First-principles data

compound; system; functional; remark; energy change on co-adsorbing the two unreacted molecules (negative means bound) [eV]
α-quartz SiO₂(0001) with a silanol number of 9.7 OH/nm² (all geminal); "etch step (*O)Si(OH)3 + H2O(g) + NH3(g) → *OH + NH3(g) + Si(OH)4(g) (H2O breaking the last Si-O back bond, with NH3 as the proton's relay; once the site has reacted with 1 H2O), 1.44 nm² slab model"; RPBE//r²SCAN+rVV10; not checked against measurements; -0.61